crystal  symmetry  system  method  remark  surface energy [J/m^2]
TlSe-type thallium indium sulfide  I4/mcm  (110)-oriented surface  r2SCAN+rVV10  may be polar  0.81
Y<sub>3</sub>Ni<sub>3</sub>Ga<sub>8</sub>  Immm  (001)-oriented surface, spin-restricted  PBEsol  -  1.33
niccolite (nickel monoarsenide)  -  (20-21)-oriented surface, spin-restricted  r2SCAN+rVV10  -  1.17
ZrWTc<sub>2</sub>  Fm-3m  (100)-oriented surface  r²SCAN  -  2.97
monoclinic potassium hexachlorotellurate(IV)  -  (10-1)-oriented surface  r2SCAN+rVV10  -  0.20
Sc<sub>4</sub>TiN<sub>5</sub>  I4/mmm  (001)-oriented surface  r²SCAN  -  1.34
W<sub>2</sub>Al  P4<sub>2</sub>/mnm  (111)-oriented surface  r²SCAN  -  2.94
chalcopyrite LiInTe2  I-42d  (100) surface  r²SCAN  perhaps lowered by a distortion  0.44
silicon monoselenide  Cmc2<sub>1</sub>  (010)-oriented surface  r²SCAN  -  0.04
Nb<sub>4</sub>Fe<sub>3</sub>  P6/mmm  (10-11)-oriented surface  r²SCAN  -  2.67
aluminum triiodide  C2/m  (010)-oriented surface  r²SCAN  -  0.03
Sr2(NO3)(OH)3  P-62m  (10-11) surface  r2SCAN+rVV10  -  0.77
YTh2Si2  P4/mbm  (001) surface  r²SCAN  -  1.41
Ga8As7P  F-43m  (311) surface  r²SCAN  -  0.91
MgZn<sub>3</sub>S<sub>4</sub>  P-43m  (331)-oriented surface  r2SCAN+rVV10  may be polar  0.90
Tl<sub>4</sub>SeI<sub>2</sub>  Cmce  (100)-oriented surface  r2SCAN+rVV10  perhaps lowered by a distortion  0.18